Calculated properties

When TiIr2 (Pnma) is calculated with LDA (remark: doubtful: it includes the strain energy of another functional's geometry), the E − E(Cmmm) is 46.76 meV/atom.

We ran HSE06 on Mg5Y (P4/mmm) (remark: doubtful: it includes the strain energy of another functional's geometry) and found that its E − E(Cmmm) is 9.36 meV/atom.

We ran HSE12s on uranous-uranic oxide (Cmcm) (remark: doubtful: it includes the strain energy of another functional's geometry) and found that its E − E(Cmmm) is -18.27 meV/atom.

When Mo2Co3Al (P63/mmc) is calculated with LDA (remark: doubtful: it includes the strain energy of another functional's geometry), the E − E(Cmmm) is -42.03 meV/atom.

When NbSi (F-43m) is calculated with optB88-vdW (remark: doubtful: it includes the strain energy of another functional's geometry), the E − E(Cmmm) is 1086 meV/atom.

When CuAu-I ordered InGaAs2 (P-4m2) is calculated with LDA (remark: doubtful: it includes the strain energy of another functional's geometry), the E − E(Cmmm) is -410.7 meV/atom.